Computed values

We ran SCAN+rVV10 on Ti substituting for Sc (site 1 of 3) in Sc3GaAl4N8 (Cm) (1 in 6) and found that its total magnetic moment per cell is 0.999 Bohr magnetons and its largest single-site spin moment (m_max) is 0.765 Bohr magnetons.

When the point defect Ti(V) in C15 V2Ta (substituted fraction x = 1/16) is calculated with WC (remark: doubtful: it includes the strain energy of another functional's geometry), the substitution energy is 0.62 eV.